First-principles data

compound, symmetry, case, theory, result
Hg2I8PdRb2, C2/m, -, r2SCAN+rVV10, atomic volume 38.7 Å^3/atom
Al8F48InNa6Rb17, R3m, -, DFT-r2SCAN, formation energy -3.39 eV atom⁻¹
Al4Cu9Sr, I4/mcm, (110) facet, DFT-r2SCAN, surface energy σ 1.45 J m-2
LuYAl2O6, Pmc21, -, DFT-r2SCAN, density 6.83 g/cc; decomposition energy (negative if stable) 8 meV/atom; E_coh per atom 6.87 eV atom⁻¹